Simulation summary

crystal	case	theory	result
SnO2 cluster model Sn(OH)2F-OSn(OH)3 in the intermediate state of its Sn–O bond-breaking reaction with H3PO4 in water	3 further explicit waters, etchant at 1 mol/L, a path on which the metal first binds the new group; at this point: with the bond whole and a new group other than water on the metal	ωB97M-V/SMD//B3LYP-D4	Wiberg index of the scissile Sn–O bond to the leaving group 0.41; central Sn atomic charge (IAO) 2.01 e; charge of the departing O atom in the intrinsic atomic orbital basis -0.84 e
aqueous SnF3-OSi(OH)3	before any attack on the bond shown by the dash	ωB97M-V/SMD//B3LYP-D4	Wiberg index of the scissile Sn–O bond to the leaving group 0.73; central Sn atomic charge (IAO) 2.27 e; charge of the departing O atom in the intrinsic atomic orbital basis -1.01 e; ε_HOMO -11.766 eV; orbital energy of the possibly diffuse LUMO -1.070 eV
first intermediate in the aqueous cleavage of the Sn-O bond of SnF3-OSi(OH)3 (a cluster model of a silicate of Sn) by HCl	3 further explicit waters, etchant at 1 mol/L, its parts already together, a path on which the metal first binds the new group; at this point: with the bond whole and a new group other than water on the metal	ωB97M-V/SMD//B3LYP-D4	Wiberg index of the scissile Sn–O bond to the leaving group 0.53; central Sn atomic charge (IAO) 1.95 e; charge of the departing O atom in the intrinsic atomic orbital basis -1.05 e; new-bond Sn–Cl Wiberg index 0.70
first transition state in the aqueous cleavage of the Sn-O bond of Sn(OH)3-OSn(OH)3 (a cluster model of SnO2) by NH2OH (by its O)	3 further explicit waters, etchant at 1 mol/L, a path on which the metal first binds the new group; at this point: Sn-O forms and H transfer	ωB97M-V/SMD//B3LYP-D4	Wiberg index of the scissile Sn–O bond to the leaving group 0.45; central Sn atomic charge (IAO) 1.96 e; charge of the departing O atom in the intrinsic atomic orbital basis -0.85 e; bond order (Wiberg) of the nascent Sn–O bond 0.06